First-principles data

When fcc Ir Σ9 (114)[1-10] symmetrical tilt grain boundary with O impurity (substituting on the most open Ir site, one solute atom per 1.25 nm²) is calculated with DFT-r2SCAN (remark: this method missed its lab check; the solute relaxes over 1 Å off that site), the segregation energy ΔE_seg from a bulk Ir substitutional site (negative if bound) is -0.53 eV. We ran r2SCAN-D4//ωB97X-D3(BJ) on the dissociative attachment process e + AlOCl2 → O⁻ + AlCl2 in the gas phase (remark: not checked against measurements) and found that its reaction threshold energy from thermochemistry at 0 K is 3.10 eV. We ran HSE06-D3(BJ)//r2SCAN+rVV10 on the reaction H2(g) + Cl* → H* + HCl(g) (exchange with a surface group; the two bonds swap partners) at a surface Si atom on Cl-terminated Si(001)-(2×1) under −1.5% in-plane strain (2.29 nm² cell) (remark: not checked against measurements) and found that its barrier height referenced to the adsorbed state is 2.05 eV, its saddle-point energy relative to the separated reactants is 2.00 eV and its Ea,rev (from adsorbed products) is 1.44 eV. When Ni_W in free-standing monolayer 2H-WS2 is calculated with r2SCAN+rVV10 (remark: not checked against measurements), the formation energy of the uncharged defect relative to face-centred cubic nickel and body-centred cubic tungsten is 4.44 eV. When the reaction Ru(dmbd)(CO)3* → Ru(dmbd)(CO)2* + CO* on Ru(0001) precovered with 7.5 H per nm² (1.59 nm² cell, dmbd: 2,3-dimethylbutadiene) is calculated with optB88-vdW//rev-vdW-DF2 (remark: the same calculation in rev-vdW-DF2 missed its lab check on clean surfaces' barriers; a ligand is bound by another atom than usual), the activation energy from the adsorbed reactant is 0.18 eV. When AlMe2(OiPr) adsorbed on bare InP(110) (coverage 0.68 per nm², intact) is calculated with r2SCAN+rVV10, the E_def(surface) is 0.44 eV, the energy cost of distorting the adsorbate from its free geometry to its adsorbed geometry is 1.06 eV, the interaction energy of the deformed adsorbate and surface is -3.45 eV and the nonlocal dispersion contribution to the adsorption energy is -0.50 eV. When an isolated pair of neutral Pd and Ag atoms (lowest electronic state found, the interaction energy over the bare nuclei's repulsion) is calculated with scalar-relativistic r2SCAN (remark: not checked against measurements), the screening function of the repulsive pair potential at 1.4 Å is 0.00178, the screening function of the repulsive pair potential at 1.5 Å is 0.00121, the screening function of the repulsive pair potential at 1.6 Å is 0.000795, the screening function of the repulsive pair potential at 1.8 Å is 0.000299, the screening function of the repulsive pair potential at 2 Å is 5.59e-05 and the screening function of the repulsive pair potential at 2.2 Å is -5.97e-05. We ran r2SCAN on r2SCAN+rVV10 geometries on a surface O atom (bonded to 3 Hf, and to Mo of the adsorbate; 1.0 Å below the adsorbate-free surface's top heavy atom) beside intact adsorbed MoO2Cl2 on pristine monoclinic HfO2(-111) (coverage 0.76 per nm²) and found that its O Bader charge (ground state) is -1.32 e and its Bader charge on core-ionised O, counting the hole's positive charge is -0.82 e.